Simulation summary

Within SOGGA, a neutral Co vacancy (next to 10 Co and 2 Ti) in TiCo8 (I4/mmm) (27-site supercell) (remark: doubtful) is found to have a density of states within about 0.4 eV of the Fermi energy of 1.177 states/eV per atom, a spin polarization near the Fermi level of -61.06 %, a total spin moment per cell of 31.71 μB and a largest on-site spin moment of 1.580 μB. Sc3AsSe2 (C2/m) was studied in PET-OMAD-S (machine-learned potential), where its isotropic shear modulus μ (Hill approximation) equals 48.41 GPa, its VRH-averaged elastic modulus E equals 122.3 GPa, its ν (Hill average) equals 0.264, its aggregate compressional wave velocity VP equals 5.401 km/s, its transverse elastic wave velocity in the polycrystal equals 3.061 km/s and its Debye temperature (elastic) equals 375.2 K.